Computed values

polar orthorhombic (Pca21) Hf0.5Zr0.5O2 with S on 1.56% of the anion sites, fully relaxed, one Hf16Zr16O63S SQS, uniform switching through the tetragonal P4_2/nmc structure | HSE06 on r²SCAN+rVV10 geometries (remark: not checked against measurements) | activation barrier for ferroelectric switching: 66.9 meV per formula unit
wurtzite GaN with Be on 12.5% of the cation sites and Ge on 12.5% of the cation sites, stress-free, one quasi-random Ga36Be6Ge6N48 cell, lowest unconstrained path found for polarization reversal in 48 formula units | DFT-r2SCAN (remark: not checked against measurements) | activation barrier for ferroelectric switching: 95.4 meV per formula unit
wurtzite Al0.75Sc0.25N with silicon substituted on 6.25% of cation sites and a compensating cation-vacancy concentration of 2.08% of cation sites, (0001) film under +1% biaxial strain, one quasirandom Al32Sc12Si3N48 supercell, lowest of the unconstrained polarization-reversal paths found, 48 f.u. reversed | DFT-r2SCAN (remark: not checked against measurements) | activation barrier for ferroelectric switching: 61.9 meV per formula unit
polar orthorhombic (Pca21) Hf0.5Zr0.5O2 with Ho on 6.25% of the cation sites and compensating vacancies on 1.56% of the O sites, stress-free, one quasi-random Hf15Zr15Ho2O63 cell, lowest unconstrained path found for polarization reversal in 32 formula units | DFT-r2SCAN (remark: not checked against measurements) | activation barrier for ferroelectric switching: 41.4 meV per formula unit
wurtzite Al0.67Sc0.33N with P on 2.08% of the anion sites, stress-free, one quasi-random Al32Sc16PN47 cell, lowest unconstrained path found for polarization reversal in 48 formula units | DFT-PBEsol (remark: not checked against measurements) | activation barrier for ferroelectric switching: 55.2 meV per formula unit
wurtzite-type GaN with magnesium substituted on 8.33% and hafnium on 8.33% of the cation sites, (0001) layer under equibiaxial strain of 0%, one Ga40Mg4Hf4N48 special quasi-random cell, domain-wall-free polarity inversion through the h-BN-like layered structure | DFT-PBEsol (remark: not checked against measurements) | activation barrier for ferroelectric switching: 417.7 meV per formula unit | energy of the polarization-reversed state with respect to the starting state, for a fixed dopant arrangement: 3.2 meV per formula unit | Ps along c (ΔP/2): 126.4 μC cm⁻²
wurtzite Al0.75Sc0.25N with hafnium substituted on 6.25% of cation sites and a compensating cation-vacancy concentration of 2.08% of cation sites, (0001) film under 0% biaxial strain, one quasirandom Al32Sc12Hf3N48 supercell, lowest of the unconstrained polarization-reversal paths found, 48 f.u. reversed | HSE06 on r²SCAN+rVV10 geometries (remark: not checked against measurements) | activation barrier for ferroelectric switching: 54.8 meV per formula unit
vacancy-compensated In-doped Pca2₁ HfO2, In on 6.25% of cation sites and vacancies on 1.56% of O sites, (111) film under +2% biaxial strain, one quasirandom Hf30In2O63 supercell, lowest of the unconstrained polarization-reversal paths found, 32 f.u. reversed | DFT (LDA) (remark: not checked against measurements) | activation barrier for ferroelectric switching: 28.3 meV per formula unit
cation–anion codoped Pca2₁ Hf0.5Zr0.5O2 (Y on 12.5% of cation sites, F on 6.25% of anion sites), fully relaxed, one Hf14Zr14Y4O60F4 SQS, uniform switching through the tetragonal P4_2/nmc structure | r²SCAN+rVV10 (remark: not checked against measurements; the tetragonal structure is distorted) | activation barrier for ferroelectric switching: 43.4 meV per formula unit | energy of the polarization-reversed state with respect to the starting state, for a fixed dopant arrangement: 2.9 meV per formula unit | Ps along c (ΔP/2): 46.8 μC cm⁻²
vacancy-compensated Sc-doped Pca2₁ HfO2, Sc on 12.5% of cation sites and vacancies on 3.12% of O sites, (001) film with εxx = εyy = +2% in the film plane, one Hf28Sc4O62 SQS supercell, all polar units switched together via the tetragonal phase | HSE06 on r²SCAN+rVV10 geometries (remark: not checked against measurements; the tetragonal structure is distorted) | activation barrier for ferroelectric switching: 70.0 meV per formula unit
polar orthorhombic (Pca21) HfO2 with uncompensated vacancies on 1.56% of the O sites, (001) film at 0% biaxial strain, Hf32O63 cell, uniform polarization reversal with oxygen crossing the cation planes, through Pbcm | DFT-r2SCAN (remark: not checked against measurements) | activation barrier for ferroelectric switching: 176.1 meV per formula unit | energy of the polarization-reversed state with respect to the starting state, for a fixed dopant arrangement: 0.0 meV per formula unit | Ps along c (ΔP/2): 68.8 μC cm⁻²
wurtzite ZnS with Mg on 25% of the cation sites, stress-free, one quasi-random Zn36Mg12S48 cell, lowest unconstrained path found for polarization reversal in 48 formula units | DFT (LDA) (remark: not checked against measurements) | activation barrier for ferroelectric switching: 76.9 meV per formula unit
polar orthorhombic (Pca21) ZrO2, (011)-oriented film under -1% epitaxial (biaxial) strain, coherent polarization switching through the tetragonal phase | DFT (LDA) (remark: not checked against measurements) | activation barrier for ferroelectric switching: 37.1 meV per formula unit | Ps along c (ΔP/2): 58.2 μC cm⁻²
vacancy-compensated Y-doped Pca2₁ HfO2, Y on 6.25% of cation sites and vacancies on 1.56% of O sites, (001) film, -1% biaxial strain, Hf30Y2O63 SQS cell, homogeneous polarization switching via Pbcm with O crossing the cation planes | DFT (LDA) (remark: not checked against measurements) | activation barrier for ferroelectric switching: 156.4 meV per formula unit | energy of the polarization-reversed state with respect to the starting state, for a fixed dopant arrangement: 2.5 meV per formula unit | Ps along c (ΔP/2): 67.1 μC cm⁻²
wurtzite-type ZnO with sodium substituted on 8.33% and aluminum on 8.33% of the cation sites, no applied stress, one quasirandom Zn40Na4Al4O48 supercell, lowest-energy route found for polarity inversion of 48 f.u., path unconstrained | HSE06 on r²SCAN+rVV10 geometries (remark: not checked against measurements) | activation barrier for ferroelectric switching: 43.1 meV per formula unit
Pca2₁ ZrO2 with Sc on 12.5% and Mo on 6.25% of the cation sites, no applied stress, one quasirandom Zr26Sc4Mo2O64 supercell, lowest-energy route found for polarity inversion of 32 f.u., path unconstrained | DFT (LDA) (remark: not checked against measurements) | activation barrier for ferroelectric switching: 17.8 meV per formula unit
wurtzite AlN with B on 8.33% of the cation sites and Gd on 8.33% of the cation sites, stress-free, one quasi-random Al40B4Gd4N48 cell, uniform polarization reversal through the layered hexagonal structure | r²SCAN+rVV10 (remark: not checked against measurements) | activation barrier for ferroelectric switching: 288.7 meV per formula unit | energy of the polarization-reversed state with respect to the starting state, for a fixed dopant arrangement: -6.9 meV per formula unit
wurtzite ZnO with indium substituted on 12.5% of cation sites and a compensating cation-vacancy concentration of 6.25% of cation sites, no applied stress, one quasirandom Zn39In6O48 supercell, lowest-energy route found for polarity inversion of 48 f.u., path unconstrained | r²SCAN+rVV10 (remark: not checked against measurements) | activation barrier for ferroelectric switching: 43.2 meV per formula unit
Pca2₁ ZrO2 with Zn on 6.25% and W on 6.25% of the cation sites, zero pressure, single Zr28Zn2W2O64 SQS realization, uniform (no nucleation or domain walls) switching via Pbcm with through-plane O displacement past the cations | DFT-r2SCAN (remark: not checked against measurements) | activation barrier for ferroelectric switching: 125.3 meV per formula unit | energy of the polarization-reversed state with respect to the starting state, for a fixed dopant arrangement: 3.1 meV per formula unit | Ps along c (ΔP/2): 71.2 μC cm⁻²
vacancy-compensated Al-doped Pca2₁ Hf0.5Zr0.5O2, Al on 6.25% of cation sites and vacancies on 1.56% of O sites, (001) film, +1% biaxial strain, Hf15Zr15Al2O63 SQS cell, homogeneous polarization switching via Pbcm with O crossing the cation planes | HSE06 on r²SCAN+rVV10 geometries (remark: not checked against measurements) | activation barrier for ferroelectric switching: 188.9 meV per formula unit
wurtzite ZnO with scandium substituted on 8.33% of cation sites and a compensating cation-vacancy concentration of 4.17% of cation sites, zero stress, single Zn42Sc4O48 SQS, homogeneous polarization switching via the nonpolar h-BN-like phase | DFT-r2SCAN (remark: not checked against measurements) | activation barrier for ferroelectric switching: 63.8 meV per formula unit | energy of the polarization-reversed state with respect to the starting state, for a fixed dopant arrangement: -4.5 meV per formula unit
Pca2₁ Hf0.5Zr0.5O2 with Ba on 6.25% and W on 6.25% of the cation sites, zero pressure, single Hf14Zr14Ba2W2O64 SQS realization, uniform (no nucleation or domain walls) switching via Pbcm with through-plane O displacement past the cations | DFT-r2SCAN (remark: not checked against measurements) | activation barrier for ferroelectric switching: 129.8 meV per formula unit | energy of the polarization-reversed state with respect to the starting state, for a fixed dopant arrangement: -1.1 meV per formula unit | Ps along c (ΔP/2): 81.7 μC cm⁻²
wurtzite GaN with Zn on 16.7% of the cation sites and Hf on 16.7% of the cation sites, (0001) film at +2% biaxial strain, one quasi-random Ga32Zn8Hf8N48 cell, uniform polarization reversal through the layered hexagonal structure | r²SCAN+rVV10 (remark: not checked against measurements) | activation barrier for ferroelectric switching: 284.7 meV per formula unit | energy of the polarization-reversed state with respect to the starting state, for a fixed dopant arrangement: -3.3 meV per formula unit | Ps along c (ΔP/2): 113.6 μC cm⁻²
wurtzite ZnO with Mn on 25% of the cation sites, stress-free, one quasi-random Zn36Mn12O48 cell, lowest unconstrained path found for polarization reversal in 48 formula units | HSE06 on r²SCAN+rVV10 geometries (remark: not checked against measurements; an electronic state is unsure; a structure has almost no gap, so the k-mesh may be too coarse) | activation barrier for ferroelectric switching: 53.1 meV per formula unit
polar orthorhombic (Pca21) Hf0.5Zr0.5O2 with Mg on 6.25% of the cation sites and Ta on 12.5% of the cation sites, stress-free, one quasi-random Hf13Zr13Ta4Mg2O64 cell, uniform polarization reversal through the tetragonal structure | DFT (LDA) (remark: not checked against measurements; the tetragonal structure is distorted) | activation barrier for ferroelectric switching: 55.3 meV per formula unit | energy of the polarization-reversed state with respect to the starting state, for a fixed dopant arrangement: -7.2 meV per formula unit | Ps along c (ΔP/2): 55.8 μC cm⁻²
wurtzite AlN with Li on 8.33% of the cation sites and Si on 16.7% of the cation sites, stress-free, one quasi-random Al36Si8Li4N48 cell, uniform polarization reversal through the layered hexagonal structure | r²SCAN+rVV10 (remark: not checked against measurements) | activation barrier for ferroelectric switching: 258.9 meV per formula unit | energy of the polarization-reversed state with respect to the starting state, for a fixed dopant arrangement: -2.9 meV per formula unit | Ps along c (ΔP/2): 139.6 μC cm⁻²
wurtzite ZnO with yttrium substituted on 8.33% of cation sites and a compensating cation-vacancy concentration of 4.17% of cation sites, no applied stress, one quasirandom Zn42Y4O48 supercell, lowest-energy route found for polarity inversion of 48 f.u., path unconstrained | DFT (LDA) (remark: not checked against measurements) | activation barrier for ferroelectric switching: 59.2 meV per formula unit
wurtzite-type AlN with zinc substituted on 16.7% and zirconium on 16.7% of the cation sites, (0001) layer under equibiaxial strain of +2%, one Al32Zn8Zr8N48 special quasi-random cell, domain-wall-free polarity inversion through the h-BN-like layered structure | HSE06 on r²SCAN+rVV10 geometries (remark: not checked against measurements) | activation barrier for ferroelectric switching: 200.2 meV per formula unit
polar orthorhombic (Pca21) HfO2 with Ba on 3.12% of the cation sites and Mo on 3.12% of the cation sites, stress-free, one quasi-random Hf30BaMoO64 cell, uniform polarization reversal with the polar and spacer layers swapping roles | HSE06 on r²SCAN+rVV10 geometries (remark: not checked against measurements; may be too low, as this method's own top may lie elsewhere) | activation barrier for ferroelectric switching: 36.2 meV per formula unit
Pca2₁ ZrO2 with Zn on 3.12% and W on 3.12% of the cation sites, no applied stress, one quasirandom Zr30ZnWO64 supercell, lowest-energy route found for polarity inversion of 32 f.u., path unconstrained | DFT-r2SCAN (remark: not checked against measurements) | activation barrier for ferroelectric switching: 15.6 meV per formula unit
wurtzite AlN with Ca on 16.7% of the cation sites and Si on 16.7% of the cation sites, (0001) film at -1% biaxial strain, one quasi-random Al32Ca8Si8N48 cell, lowest unconstrained path found for polarization reversal in 48 formula units | DFT-PBEsol (remark: not checked against measurements) | activation barrier for ferroelectric switching: 68.2 meV per formula unit
Pca2₁ HfO2 with Sr on 3.12% and Ta on 6.25% of the cation sites, no applied stress, one quasirandom Hf29Ta2SrO64 supercell, lowest-energy route found for polarity inversion of 32 f.u., path unconstrained | DFT-r2SCAN (remark: not checked against measurements) | activation barrier for ferroelectric switching: 62.7 meV per formula unit